Computed values

α-cristobalite SiO2(101) with 4.9 single silanols per nm², reaction O-GaMe2* + iPrOH → O-GaMe(OiPr)* + CH4 (co-reactant's ligand exchange; following O-H* + GaMe3 → O-GaMe2* + CH4; the grafted Ga is bonded to one O and one OH of the surface), 1.63 nm² cell by HSE06-D3(BJ)//r²SCAN+rVV10 with a ωB97M-V cluster correction (remark: not checked against measurements) => E_ads before reaction (negative = bound) -0.98 eV, final-state energy with the by-product desorbed, referenced to the isolated reactants -0.98 eV, ΔE_rxn from separated reactants to products still adsorbed on the surface -0.90 eV, gaseous product desorption energy -0.07 eV
fluorinated monoclinic HfO2(-111) surface at a F coverage of 18.3 nm⁻², ligand transfer F* + Htfac → tfac* + HF (tfac = trifluoroacetylacetonate), which hands tfac to a top Hf atom (originally bonded to 5 F and 3 O), surface unit cell of 1.31 nm² by r²SCAN+rVV10 (remark: this method missed its lab check on barriers; includes a rearrangement after desorption; the barrier may be largely the molecule's release from another site; the starting site has a lower form; the surface is metastable, as it has a lower form) => overall activation barrier including product desorption (maximum energy increase from any state to a subsequent one) 1.64 eV